Compound  Space group  Functional  Formation energy from the elements [eV/atom]
C12H8N2O4Se  C2/c  r2SCAN+rVV10  -0.02
Mg2MoRh5B2  P4/mbm  DFT-r2SCAN  -0.47